First-principles data

| Formula | Space group | Case | Theory | Remark | Result | experimental value |
|---|---|---|---|---|---|---|
| SnS2 | R-3m | ε_[1-100] = -1.2%, uniaxial | rev-vdW-DF2 | - | calculated min. direct gap 0.993 eV | unstrained SnS2 (CdI2 type (C6), P-3m1): smallest direct gap = 2.88 eV (direct transition, optical absorption) |
| ZnLuPO | R-3m | - | PBEsol | without LO-TO splitting | highest phonon wavenumber at q = 0 (without LO–TO splitting) 477 cm-1 | - |
| Cu3Mo2 | P4/nmm | - | MS-PBEl | - | DOS near EF (about ±0.2 eV) 0.630 states/eV per atom | - |
| CrCaBr6 | R-3 | - | r²SCAN | - | net magnetic moment μ 0.25 Bohr magnetons per atom | - |
| TiCaAs2O8 | C2/m | - | HSE06 | - | crystallographic density Dx 3.796 g/cm³; average nearest-neighbor distance 1.753 Å; length of lattice vector a 8.233 Å; lattice parameter b 5.482 Å; c-axis lattice parameter 7.092 Å; angle between the a and c axes of the conventional cell 90.69 degrees | - |
| Hf4BC3 | Pm-3m | - | BLYP | - | DOS near EF (about ±0.2 eV) 0.277 states/eV per atom | - |
| CuCo3 | P-6m2 | - | LDA | - | net magnetic moment μ 1.13 Bohr magnetons per atom | - |
| TaV2Ge6 | C222 | at the lattice parameters of Hf2TaGe6 | r2SCAN+SOC | - | DOS near EF (about ±0.2 eV) 0.541 states/eV per atom | - |